DFT results

Ti$_2$AlN (No. 194), rhodium dopant on a nitrogen site (RhN) by PBEsol on r²SCAN geometries (remark: not checked against measurements) => Rh impurity formation energy, referenced to bulk Rh and N$_2$ 7.50 eV
TaB$_2$ (No. 191), antimony dopant on a tantalum site (SbTa) by optB86b-vdW on r²SCAN geometries (remark: not checked against measurements) => Sb impurity formation energy, referenced to bulk Sb and bulk Ta 7.19 eV
NbN (No. 187), rhodium dopant on a niobium site (RhNb) by r²SCAN (remark: not checked against measurements) => Rh impurity formation energy, referenced to bulk Rh and bulk Nb 3.88 eV
single Ag impurity atom in glassy SiO$_2$ with 1 OH group to 6 Si, charge +2, Fermi level at the gap centre, ⟨lowest-energy site⟩ averaged over the simulation cells by DD-PBE0 on r²SCAN geometries (remark: not checked against measurements; the glass is a bond-switching model; an electronic state is unsure; this method may prefer other sites) => solution energy relative to a free Ag atom 2.14 eV
Ta$_5$N$_6$ (No. 193), iridium dopant on a nitrogen site (IrN) by r²SCAN (remark: not checked against measurements; the ideal crystal is unstable in this method) => Ir impurity formation energy, referenced to bulk Ir and N$_2$ 4.54 eV
SiO$_2$ glass of ordinary density modelled by the bond-switching method, one Cl2 molecule, most stable location in one simulation box, center-to-nearest-atom distance in undisturbed glass: 3.1 Å, shortest contact: Cl···O 2.68 Å by rev-vdW-DF2 on r²SCAN+rVV10 geometries (remark: not checked against measurements; the glass is a bond-switching model) => energy of solution from the gas phase (negative if energetically favourable) -0.54 eV
La$_2$Si$_2$O$_7$ with an amorphous structure, one He atom, most stable location in one simulation box, center-to-nearest-atom distance in undisturbed glass: 2.72 Å, shortest contact: He···O 2.74 Å by rev-vdW-DF2 on r²SCAN+rVV10 geometries (remark: not checked against measurements; a learned potential made the glass) => energy of solution from the gas phase (negative if energetically favourable) 0.00 eV
V2N (P-31m), interstitial Au by RPBE on r²SCAN geometries (remark: not checked against measurements) => Au defect formation energy (reference: elemental bulk Au) 5.95 eV
Ni$_3$Si (No. 221), calcium dopant on a silicon site (CaSi) by PBEsol on r²SCAN geometries (remark: not checked against measurements) => Ca impurity formation energy, referenced to bulk Ca and bulk Si 3.45 eV
NbAl$_3$ (No. 139), zinc dopant on a niobium site (ZnNb) by PBEsol on r²SCAN geometries (remark: not checked against measurements) => Zn impurity formation energy, referenced to bulk Zn and bulk Nb 2.88 eV
amorphous Na2Si2O5, one He atom, at one cell's lowest site, centred 2.87 Å from the nearest atom of the undisturbed glass, closest contact He to Na 2.87 Å by rev-vdW-DF2 on r²SCAN+rVV10 geometries (remark: not checked against measurements; a learned potential made the glass) => energy of solution from the gas phase (negative if energetically favourable) -0.03 eV
Ta (No. 136), B–vacancy complex, B at an Ta vacancy, lowest-energy inequivalent site, CN = 10 Ta, vacancy E$_f$ included, μ_B from α-rhombohedral B by RPBE on rescaled r²SCAN geometries (remark: not checked against measurements) => E$_{sol}$ (no ZPE) 1.02 eV
ScAl (Pm-3m), Cd on Al's site, rich limits set by the pure elements or spontaneous vacancies, ignoring other compounds by PBEsol on r²SCAN geometries (remark: not checked against measurements) => dissolution energy of Cd from bulk Cd (Sc-rich) -0.63 eV, dissolution energy of Cd from bulk Cd (Al-rich) 0.31 eV
IrAl (No. 221), iron dopant on an aluminum site (FeAl) by RPBE on r²SCAN geometries (remark: not checked against measurements) => Fe impurity formation energy, referenced to bulk Fe and bulk Al 1.60 eV
Au (No. 225), F–vacancy complex, vacancy creation plus F insertion beside 12 Au, HF dissociating to supply F and give off H$_2$ by RPBE on rescaled r²SCAN geometries (remark: not checked against measurements) => E$_{sol}$ (no ZPE) 1.97 eV
W (Pm-3n), interstitial He, most stable site, He taken from He gas by RPBE on rescaled r²SCAN geometries (remark: not checked against measurements) => E$_{sol}$ (no ZPE) 5.79 eV, E$_{sol}$ incl. r2SCAN ZPE 5.89 eV
Nb$_4$N$_3$ (No. 139), potassium dopant on a niobium site (KNb), lowest-energy inequivalent site, rich limits bounded by the elemental phases or spontaneous vacancy formation, competing compounds not considered by PBEsol on r²SCAN geometries (remark: not checked against measurements) => dissolution energy of K from bulk K (Nb-rich) 4.41 eV, dissolution energy of K from bulk K (N-rich) 2.37 eV
TiSi$_2$ (No. 63), germanium dopant on a silicon site (GeSi), lowest-energy inequivalent site by RPBE on r²SCAN geometries (remark: not checked against measurements) => Ge impurity formation energy, referenced to bulk Ge and bulk Si 0.35 eV
ZrC (Fm-3m), W on Zr's site by PBEsol on r²SCAN geometries (remark: not checked against measurements) => W impurity formation energy, referenced to bulk W and bulk Zr 1.57 eV
CoAl (No. 221), phosphorus interstitial ($\mathrm{P_{i}}$), most stable configuration, P chemical potential from PH$_3$ (reactant) and H$_2$ (product) by RPBE on rescaled r²SCAN geometries (remark: not checked against measurements; run without spin, though r2SCAN would give the crystal moments; the small cell strains the interstitial, raising its energy) => E$_{sol}$ (no ZPE) 5.35 eV, E$_{sol}$ incl. r2SCAN ZPE 5.21 eV
NiSi (No. 62), lanthanum dopant on a nickel site (LaNi), rich limits from the elemental reference phases or the onset of spontaneous vacancy formation, neglecting secondary compound phases by optB86b-vdW on r²SCAN geometries (remark: not checked against measurements) => dissolution energy of La from bulk La (Ni-rich) 4.55 eV, dissolution energy of La from bulk La (Si-rich) 3.57 eV
amorphous MgAl2O4, one H2 molecule, at one cell's lowest site, centred 2.37 Å from the nearest atom of the undisturbed glass, closest contact H to O 2.31 Å by r²SCAN+rVV10 (remark: not checked against measurements; a learned potential made the glass) => energy of solution from the gas phase (negative if energetically favourable) 0.29 eV, zero-point vibrational energy (ZPVE) correction to the solution energy 0.16 eV
amorphous Si$_{44}$O$_{66}$ (SiOₓ, x = 1.5), one NH3 molecule, most stable location in one simulation box, center-to-nearest-atom distance in undisturbed glass: 2.84 Å, shortest contact: H···O 2.22 Å by rev-vdW-DF2 on r²SCAN+rVV10 geometries (remark: not checked against measurements; the glass is a bond-switching model) => energy of solution from the gas phase (negative if energetically favourable) -0.57 eV
an extra W atom in borosilicate glass with four B to 15 Si, charge 0, mean over cells' lowest sites by PBEsol on r²SCAN geometries (remark: not checked against measurements; the glass is a bond-switching model) => solution energy with respect to elemental bulk W 5.69 eV, solution energy relative to a free W atom -3.46 eV